Simulation summary

PBEsol gives BaMnCO3F2 in P63/m a largest spin moment on one atom of 4.197 μB. PET-OMAD-S (machine-learned potential) predicts that Ti4IrRh in P4/mmm has a formation energy of -0.67 eV/atom. SCAN+rVV10 gives a neutral Ca self-interstitial in tetragonal CaFeB in P4/nmm, tetragonal (periodic cell with 24 atoms) a density of states within about 0.4 eV of the Fermi level of 0.527 states/eV per atom, a spin polarisation near the Fermi level of -33.42 %, a net spin moment of the cell of 6.816 μB and a largest spin moment on one atom of 1.123 μB. EAM (force field) gives Fe4NiAl5 in P4/mmm (remark: without LO-TO splitting) a highest zone-center phonon of 281 cm-1. SevenNet-0+D3(BJ) (machine-learned potential) gives orthorhombic LuBiO₃ in Pnma, orthorhombic a formation energy of -2.56 eV/atom. HSE06 predicts that the (001) face of monoclinic BaAs₂P in C2/m, monoclinic (d_slab = 9.0 Å) has a surface energy of 0.49 J/m2. optB86b-vdW predicts that a Pt-on-Ni substitution (site 2 of 5) in rhombohedral Co₂PdNi₅ in R3m, rhombohedral (doped with 20% platinum) has a density of states within about 0.4 eV of the Fermi level of 1.359 states/eV per atom, a spin polarisation near the Fermi level of -60.81 %, a net spin moment of the cell of 6.361 μB and a largest spin moment on one atom of 1.742 μB. PET-OMat-S (machine-learned potential) gives neutral Cs on the Rb site in trigonal CsRbCd₂P₂ in P-3m1, trigonal (supercell size: 24 atoms, reference: pure elements) a formation energy of 0.07 eV.